Computed values

Crystal  Space group  Case  Functional  Average DOS within approximately ±0.2 eV of the Fermi level [states/eV per atom]
eta2-AlCu  C2/m  (100) surface, 6.0 Å film  r2SCAN meta-GGA  0.413